## Sc4AlN5 (space group R-3m)
rSCAN results
remark: doubtful: it includes the strain energy of another functional's geometry
formation energy: -2.03 eV per atom

## Ga3PBi2 (space group Imm2)
LDA results
density of states within about 0.2 eV of the Fermi level: 0.054 states/eV per atom

## Ga6AlP2As5 (space group Cm), +0.5% uniaxial strain along [100]
HSE06@PBE results
remark: doubtful: the k-mesh, or the interpolation on it, may be too coarse
calculated band gap: 1.46 eV

## hexagonal BaS (barium sulfide) (space group P6₃/mmc), started as wurtzite
PBEsol results
energy relative to the rocksalt structure: 129.0 meV/atom

## monoclinic GaIn₃N₄ (space group Pm), +2.4% shear strain between [010] and [100]
r2SCAN results
lowest optical phonon at the zone centre (negative if imaginary): 86.37 cm⁻¹

## InGa4AlP6 (space group Cm), +1% biaxial strain in the (100) plane
GFN1-xTB (tight binding) results
volume: 23.0 Å³ per atom

## tetragonal Pd₂CaSi₂ (space group I4/mmm)
PBE results
volume: 17.7 Å³ per atom

## In4PN3 (space group P-43m)
r2SCAN results
volume: 17.8 Å³ per atom